Calculated properties

Crystal, Space group, System, Method, Magnetic moment of Pd [μB], Relaxation volume [Å³], Shortest Pd-B distance [Å], Shortest Pd-Zr distance [Å]
ZrB2, P6/mmm, "one extra Pd atom, occupying a B site after displacing its B atom", r2SCAN meta-GGA, 0, 27.7, 2.07, 2.66